Simulation summary

## Hf3TaB4 in Pm
r2SCAN results
ħω_p (intraband, unscreened): 4.66 eV
unscreened plasma energy (minimum over polarisation directions): 3.48 eV
lowest volume plasmon energy E_p: 21.18 eV
α_s (opaque sample): 50 %
visible transmittance T_vis at a film thickness of 10 nm: 26 %
spectral width of the hyperbolic regime: 0.00 eV

## CaY2O2 in I4/mmm
HSE06 results
calculated band-gap energy: 0.00 eV